Task: estimate the DFT (r2SCAN) result for the Ba2ZnTeO6 (0001) surface in R-3m (remark: may be polar).
Answer: surface energy γ 1.17 J/m²

Task: estimate the hybrid DFT (HSE06) result for Y2PtSe in R-3m.
Answer: calculated bandgap energy 0.00 eV